r²SCAN predicts that Sc on Hf's site in HfSiO4 (I41/amd) (net spin 1 μB at charge 0 and 0 μB at charge -1) (remark: the same atoms are lower as another defect; depends on the cell's size; this method missed its lab check) has a charge-state transition level (0/-) referenced to the VBM of 0.08 eV and a charge-state transition level (0/-) under the CBM of 5.91 eV.
RPBE//rev-vdW-DF2 gives the reaction AlH2(EtCp)* → AlH2* + (EtCp)* on Al/Ru-terminated RuAl(110) (remark: close to its periodic image, so may depend on the cell's size; the barrier may be too low, as DFT didn't follow the whole path) a transition-state energy relative to the gas-phase reactant of -1.37 eV.
r2SCAN on HSE06 geometries gives In on Hf's site next to interstitial Cu in monoclinic HfO2 (P21/c) (charge +1, spin 1/2, about C1 symmetry, nucleus: O with 1 Cu at 1.90 Å, 2 Hf at 2.09 to 2.17 Å and 1 In at 2.25 Å, 1.9 Å from the atom with the most spin) a ¹⁷O nuclear quadrupole coupling e²Qq/h of -3.38 MHz and a Voronoi spin population of the atom of 0.106 electrons.
r2SCAN ΔSCF predicts that a W atom (bonded to 2 O at 2.18 to 2.45 Å and 8 W at 2.72 to 3.19 Å; in the electrode's outer plane) in a stack of Al2O3 (amorphous) between the (110) faces of two tungsten electrodes (remark: atoms' shifts narrowly missed their lab check; one small model of the interface; the stack has a lower, rebuilt form) has a W 4f7/2 BE (vs. E_F, calibrated to one measured line) of 31.35 eV and an E_B(W 4f) − mean E_B(W 4f, electrode interior) of 0.25 eV.
r²SCAN predicts that an O atom (bonded to 2 In and 1 Zn; 2.73 Å from the defect) at interstitial H (charge -1; as H on metal; nearest metals In at 1.8 Å, In at 1.9 Å, In at 3.1 Å, In at 3.3 Å and Ga at 3.4 Å) in amorphous oxide with a metal composition of In:Ga:Zn = 3:1:1 (remark: not checked against measurements; a learned potential made the glass; usually not the lowest form at this charge; without the cell's charged background, about 0.2 eV higher per unit of positive charge; with the core hole its sign may differ) has a ΔE_B(O 1s, initial state) with respect to the pristine-film O average of -0.30 eV and an initial-state contribution to the O 1s binding energy shift, referenced to the same atom with no defect present of 0.29 eV.
r2SCAN ΔSCF on r2SCAN+rVV10 geometries gives a C atom (bonded to H and 2 O, and to O of the surface) of intact adsorbed HCOOH on hydroxylated hexagonal La2O3(0001) (10.0 OH/nm²) (areal coverage of 0.83 per square nanometer) (remark: its lab check passed, but had no case like this; one of several forms of this termination; the surface is metastable, as it has a lower form; at best metastable, as a reacted form is lower; a bond of the surface opens; a little less sure, as it converged slowly) a C 1s binding energy (referenced to the vacuum level of the adsorbate-free surface, calibrated to one measured line) of 292.70 eV.
PBEsol ΔSCF on r2SCAN+rVV10 geometries gives a surface Cu atom (bonded to 9 Cu, and to S of the adsorbate; 0.1 Å above the adsorbate-free surface's top heavy atom) beside intact adsorbed HexSH on bare Cu(111) (coverage 0.67 per nm²) (remark: its lab check passed, but had no case like this) a Cu 2p3/2 binding energy (referenced to the Fermi level, calibrated to one measured line) of 932.82 eV and a copper 2p3/2 core-electron binding energy shift (ΔCEBE) from the same level in the substrate of 0.01 eV.
LDA on r2SCAN+rVV10 geometries predicts that the W/o-ZrO2/W stack in short circuit ((001)-oriented Pca2_1 film, (110)-oriented metal) (d = 8 cation planes, bcc W electrodes pseudomorphically strained to the film, abrupt single-domain model, fluorite-referenced polarization (cubic reference), per top-interface outermost cation −1/2 O, +1/2 N, polarization facing the top interface) (remark: not checked against measurements) has a through-thickness electric field in the film (positive along P, negative against it) of -1.0 MV/cm.
transition-state theory on CCSD(T)//PBE0-D3(BJ) predicts that the gas-phase reaction AlMe2(tBu) → AlHMe2 + Me2C=CH2 (remark: not checked against measurements) has a log10 of the high-pressure-limit unimolecular rate constant k∞ in s⁻¹ at 200 °C of -2.4, a log10 of the high-pressure-limit unimolecular rate constant k∞ in s⁻¹ at 300 °C of 0.2 and a log10 of the high-pressure-limit unimolecular rate constant k∞ in s⁻¹ at 400 °C of 2.1.
r²SCAN predicts that Re on In's site in zinc-blende InP (F-43m) (net spin 1 μB at charge +1 and 0 μB at charge 0) (remark: such values missed their lab check) has an emission FWHM at 0 K for electron capture in charge state +1 of 0.11 eV and a photoluminescence linewidth at 0 K for recombination of a valence-band hole with the defect in charge state 0 of 0.11 eV.
r2SCAN+rVV10 with HSE06 band edges gives a substitutional Bi impurity at the S site (Bi_{S}) in 1T-HfS2 (#164) (remark: spin-orbit coupling matters here, and is left out; this method missed its lab check) a charge-state transition level (3+/+) referenced to the VBM of 0.88 eV and a charge-state transition level (3+/+) under the CBM of 0.98 eV.
r2SCAN+rVV10//rev-vdW-DF2 predicts that SiH3 on the Si-precovered (14.5 atoms nm⁻²), Si-terminated tetragonal WSi2(112) surface (surface cell area 1.24 nm²) (remark: the same calculation in rev-vdW-DF2 missed its lab check on clean surfaces; the surface itself rearranges; the search may have missed a lower arrangement of the layer) has a formation energy ΔE_f with respect to gaseous SiH4 and H2 of -1.11 eV.